a (11-20)-oriented MgZnSSe surface (P3m1) (10.1 Å thick film) was studied in SCAN (remark: doubtful: it includes the strain energy of another functional's geometry), where its surface energy σ equals 0.52 J m-2. a (11-20)-oriented PtSeTe surface (P3m1) (7.8 Å thick film) was studied in GGA-PBEsol, where its surface energy σ equals 1.00 J m-2. Within PBE+D3(BJ), a (11-20)-oriented MgCdSe2 surface (R3m) (6.5 Å thick film) (remark: doubtful: it includes the strain energy of another functional's geometry) is found to have a surface energy σ of 0.62 J m-2. The (10-10) surface of V2N3 (P-3m1) (4.8 Å film) was studied in PET-OMAD-S (machine-learned potential), where its surface energy σ equals 2.26 J m-2. Within PET-MAD-S 1.6 (machine-learned potential), a (110)-oriented rock salt tin telluride surface (Fm-3m) (11.3 Å thick film) is found to have a surface energy σ of 0.39 J m-2. Within r2SCAN meta-GGA, the (11-20) surface of LiBC (P63/mmc) (4.1 Å film) (remark: doubtful: it includes the strain energy of another functional's geometry) is found to have a surface energy σ of 3.07 J m-2. Within SevenNet-0 (machine-learned potential), a (11-20)-oriented LiBaBi surface (P-6m2) (7.3 Å thick film) is found to have a surface energy σ of 0.49 J m-2. Within GGA-PBE, the (010) surface of LiCoF4 (P21/c) (9.6 Å film) (remark: not the ground state) is found to have a surface energy σ of 0.31 J m-2. Within GGA-PBEsol, a (010)-oriented In2AlP3 surface (Imm2) (12.2 Å thick film) is found to have a surface energy σ of 0.72 J m-2. a (010)-oriented TiGeSi surface (Fdd2) (8.6 Å thick film) was studied in r2SCAN meta-GGA, where its surface energy σ equals 1.83 J m-2. Within DFT-LDA, a (11-20)-oriented PtAu surface (P-6m2) (9.7 Å thick film) is found to have a surface energy σ of 2.16 J m-2. a (110)-oriented β-NiMn surface (16.3 Å thick film) was studied in WC (remark: doubtful: it includes the strain energy of another functional's geometry), where its surface energy σ equals 2.24 J m-2. a (010)-oriented Ge2N2O surface (Cc) (10.8 Å thick film) was studied in SevenNet-0 (machine-learned potential), where its surface energy σ equals 1.34 J m-2. a (11-20)-oriented TaPbS2 surface (P63/mmc) (4.9 Å thick film) was studied in DFT-LDA, where its surface energy σ equals 1.30 J m-2. Within GGA-PBE, the (100) surface of InGaSTe (Pmn21) (8.2 Å film) (remark: doubtful: it includes the strain energy of another functional's geometry) is found to have a surface energy σ of 0.06 J m-2. Within PET-OMat-S+D3(BJ) (machine-learned potential), a (100)-oriented In4AlAs5 surface (I-4m2) (6.4 Å thick film) is found to have a surface energy σ of 0.73 J m-2. a (100)-oriented PtNiGe2 surface (Pmn21) (7.2 Å thick film) was studied in MACE-MPA-0 (machine-learned potential), where its surface energy σ equals 1.14 J m-2. The (100) surface of Ga2AlP3 (I-4m2) (3.9 Å film) was studied in GGA-PBEsol, where its surface energy σ equals 0.74 J m-2. The (100) surface of PtNiSi2 (Pmn21) (10.5 Å film) was studied in revPBE (remark: doubtful: it includes the strain energy of another functional's geometry), where its surface energy σ equals 1.62 J m-2. a (11-20)-oriented CdHgZn2S4 surface (P3m1) (7.9 Å thick film) was studied in r2SCAN meta-GGA (remark: doubtful: it includes the strain energy of another functional's geometry), where its surface energy σ equals 0.32 J m-2. Within PET-OMAD-S+D3(BJ) (machine-learned potential), a (11-20)-oriented Ga3Al2P5 surface (R3m) (7.7 Å thick film) is found to have a surface energy σ of 1.22 J m-2. Within MACE-MPA-0 (machine-learned potential), a (001)-oriented FeCrSi2 surface (P21) (9.0 Å thick film) is found to have a surface energy σ of 2.57 J m-2. Within GGA-PBEsol, a (010)-oriented Pb3Cd2Se5 surface (C2/m) (9.0 Å thick film) is found to have a surface energy σ of 0.28 J m-2. a (11-20)-oriented Cd3S2Se surface (P-3m1) (5.8 Å thick film) was studied in r2SCAN meta-GGA, where its surface energy σ equals 0.83 J m-2. Within PET-OMAD-S (machine-learned potential), a (11-20)-oriented CuPt-ordered Ga2PAs surface (7.8 Å thick film) is found to have a surface energy σ of 0.73 J m-2. a (10-10)-oriented 1T-nickel ditelluride surface (10.0 Å thick film) was studied in GGA-PBE, where its surface energy σ equals 0.41 J m-2. a (010)-oriented TiW7 surface (Cmmm) (8.9 Å thick film) was studied in r2SCAN meta-GGA, where its surface energy σ equals 3.36 J m-2. a (11-20)-oriented indium nitride surface (5.4 Å thick film) was studied in GGA-PBE, where its surface energy σ equals 1.31 J m-2. The (001) surface of α-MoSi2 (I4/mmm) (3.9 Å film) was studied in DFT-LDA (remark: doubtful: it includes the strain energy of another functional's geometry), where its surface energy σ equals 2.75 J m-2. a (010)-oriented GaAlAs2 surface (Cm) (8.0 Å thick film) was studied in GGA-PBEsol, where its surface energy σ equals 0.66 J m-2. The (11-20) surface of MgZnO2 (R3m) (9.8 Å film) was studied in rigid-ion Morse (force field), where its surface energy σ equals 1.28 J m-2. a (10-11)-oriented hexagonal close-packed rhodium surface (12.3 Å thick film) was studied in MEAM (force field), where its surface energy σ equals 2.75 J m-2.